Computed values

| compound | symmetry | system | functional | result |
|---|---|---|---|---|
| ordered Ga₀.₇₅Al₀.₂₅As₀.₇₅Sb₀.₂₅ | R3m, no. 160 | +2.4% biaxial strain in the (0001) plane, other dimensions held | DFT-PBEsol | total energy per atom referenced to zero strain 12.63 meV atom⁻¹; half-trace of the in-plane stress tensor (compression negative) 3.395 GPa |
| In2Ga2NSb3 | R-3m | - | DFT (LDA) | enthalpy of formation 0.15 eV/atom |